Calculated properties

As measured, Mg2SiO4 (forsterite, Pnma) at ambient pressure has a band gap of 8.7 eV (300 K, normal-incidence specular reflectance). Mg2SiO4 [I4/mmm] (at 5 GPa) was studied in HSE06@PBE, where its theoretical E_g^dir equals 6.215 eV.

Within HSEsol, Sc5C3N [P63mc] is found to have a theoretical E_g^dir of 0.410 eV.

Within GGA-PBE, AlSc2Ga3N6 [P3m1] is found to have a theoretical E_g^dir of 1.859 eV.

Within r2SCAN+rVV10, ordered Hf0.25Zr0.25Ti0.5O2 [C222] is found to have a theoretical E_g^dir of 2.609 eV.

ordered Sn1.5Ge0.5SiN4 [Pm] (-1% biaxial strain in the (100) plane) was studied in GGA-PBE, where its theoretical E_g^dir equals 1.103 eV.

In5BN6 [R3] was studied in WC, where its theoretical E_g^dir equals 0.224 eV.

Within HSE, CdHgSSe [P3m1] is found to have a theoretical E_g^dir of 0.718 eV.

Within GGA-PBEsol, an ultrathin sheet of MoSe2 is found to have a theoretical E_g^dir of 1.584 eV.

ordered In0.5Ga0.5P0.5As0.5 [R3m] was studied in WC (remark: doubtful: the gap is so narrow that the bands may be crossed or inverted), where its theoretical E_g^dir equals 0.060 eV.

Y3Sc4InN8 [Pm] (at 1.5 GPa) was studied in HSE, where its theoretical E_g^dir equals 1.490 eV.

Within GGA-PBE, YGaSc2B2N6 [C2] (at 2 GPa) is found to have a theoretical E_g^dir of 2.434 eV.

Within GGA-PBE, Cd4SnS6 [Cc] is found to have a theoretical E_g^dir of 1.112 eV.

Within LDA, PbTiO3 [P4mm] is found to have a theoretical E_g^dir of 1.800 eV.

Within GW (G₀W₀@PBEsol), NaLiS2 [P63/mmc] (+1.6% uniaxial strain along [1-100], other dimensions held) is found to have a theoretical E_g^dir of 2.415 eV.

MgIn2GeO6 [P-6m2] (at 8 GPa) was studied in HSE06@PBE, where its theoretical E_g^dir equals 2.136 eV.

Within HSE03, an ultrathin sheet of ZrSSe is found to have a theoretical E_g^dir of 1.857 eV.

LiBaGaP2 [I-4m2] was studied in HSE06@PBE, where its theoretical E_g^dir equals 1.139 eV.

Zr3Ti2O10 [I4/mmm] (at 1.5 GPa) was studied in WC, where its theoretical E_g^dir equals 1.447 eV.

ordered In0.5Al1.5O3 [Cm] (-0.8% biaxial strain in the (001) plane) was studied in r²SCAN, where its theoretical E_g^dir equals 4.134 eV.

A sheet of Al2SeS was studied in GGA-PBE, where its theoretical E_g^dir equals 2.674 eV.

Within GGA-PBEsol, InGaAlN3 [P3m1] (+0.75% biaxial strain in the (0001) plane) is found to have a theoretical E_g^dir of 0.552 eV.

In the lab, Sc2O3 (bixbyite, Ia-3) shows a band gap of 6.3 eV. Sc2O3 [R-3c] was studied in HSE, where its theoretical E_g^dir equals 6.215 eV.

Experimentally, ZnS (P63mc) has a band gap of 3.85 eV (4H). Within GLLB-SC, 4H-ZnS is found to have a theoretical E_g^dir of 3.962 eV.

In the lab, unstrained BiOF (P4/nmm) shows a band gap of 3.64 eV. Within HSE06@PBE, BiOF [R-3m] (-3.6% biaxial strain in the (0001) plane) is found to have a theoretical E_g^dir of 4.395 eV.

Within HSE06@PBE, MgInAlO4 [Imma] (+2% uniaxial strain along [001], other dimensions held) is found to have a theoretical E_g^dir of 4.184 eV.

Within GW (G₀W₀@PBE), BiSbO4 [Cmmm] (at 4 GPa) is found to have a theoretical E_g^dir of 2.743 eV.

Within LDA, B6P5As [Cm] is found to have a theoretical E_g^dir of 1.151 eV.

Experiment gives BaTiO3 (Pm-3m) a band gap of 3.41 eV (thermal gap from high-temperature equilibrium conductivity (above 600 C), conductivity minimum vs PO2). Within GW (G₀W₀@PBE), cubic perovskite BaTiO3 is found to have a theoretical E_g^dir of 3.205 eV.

Within GGA-PBE, AgScF4 [P4/mmm] (at 16 GPa) is found to have a theoretical E_g^dir of 2.076 eV.

ordered Hf0.25Ti0.75O2 [C222] was studied in LDA+U, where its theoretical E_g^dir equals 2.608 eV.

When unstrained Y2O3 (cubic, Ia-3) is measured, the band gap is 5.6 eV. A-type Y2O3 (-1% biaxial strain in the (10-10) plane) was studied in r²SCAN, where its theoretical E_g^dir equals 5.270 eV.

In experiments on CrSi2 (P6422), the smallest direct gap is 0.67 eV (optical absorption). Within HSE, hexagonal CrSi2 is found to have a theoretical E_g^dir of 1.545 eV.